Calculated properties

In the lab, bulk AgGaSe2 (I-42d) shows a band gap of 1.83 eV (direct).
Q: What does vdW-DF-C09 give for the (110) surface of chalcopyrite AgGaSe2 in I-42d (4.2 Å film)?
A: The calculated electronic band gap is 2.2 eV.

Q: What does DFT-LDA give for the (001) surface of GaAl2 in C2/c (9.2 Å film)?
A: The calculated electronic band gap is 0.0 eV.